| Crystal | Space group | System | Theory | Remark | Result |
|---|---|---|---|---|---|
| Sr3C3Te | P-6m2 | - | hybrid DFT (HSE06) | - | ε∞ 5.27; refractive index 2.30; Δn 0.384; reflectivity below the band gap 0.155; electronic polarizability αe 23.8 Å³ per formula unit |
| Li2EuGeS4 | I-42m | at T = 600 K | DFT (r2SCAN) | - | upper cut-off frequency enclosing 50% of the integrated spectral thermal conductivity κ(ω) for 100 nm grains 57 cm-1; upper cut-off frequency enclosing 90% of the integrated spectral thermal conductivity κ(ω) for 100 nm grains 201 cm-1 |
| AuGaSe2 | P42/m | - | hybrid DFT (HSE06) | - | ε∞ 5.26; refractive index 2.29; Δn 0.178; reflectivity below the band gap 0.154; electronic polarizability αe 16.0 Å³ per formula unit |
| BaGe(AsO4)2 | C2/m | - | DFT (r2SCAN) | - | energy above the convex hull 0.0 meV atom⁻¹; cohesive energy Ec 4.76 eV per atom; D_calc 4.82 g/cm3 |
| HfS2 | R-3m | at T = 600 K | r²SCAN+rVV10 | - | lattice thermal conductivity (kL) 4.7 W m⁻¹ K⁻¹; isotope-pure lattice thermal conductivity (LTC) 4.8 W m⁻¹ K⁻¹; lattice contribution to the thermal conductivity with 100 nm grains 3.4 W m⁻¹ K⁻¹; phonon thermal diffusivity 2.7 mm²/s; constant-volume heat capacity 1.78 MJ/(m³ K); heat-capacity-weighted anharmonic linewidth (% of frequency) 6.5 |
| CsCd4As3 | P4/mmm | - | r²SCAN+rVV10 | - | rms atomic displacement of cesium per Cartesian direction at 298 K 0.160 Å; rms atomic displacement of cadmium per Cartesian direction at 298 K 0.135 Å; rms atomic displacement of arsenic per Cartesian direction at 298 K 0.123 Å |
| RbNdO2 | R-3m | at 300 K | DFT (r2SCAN) | - | Λ_median of heat-carrying phonons 14 nm; v_median of heat-carrying phonons 2.5 km/s; median lifetime of heat-carrying phonons 7.2 ps |
| ZnBeSe2 | P-4m2 | - | DFT (r2SCAN) | signs depend on the cell's orientation | piezoelectric charge constant (d15) 2.2 pC/N; piezoelectric charge constant (d31) 0.8 pC/N |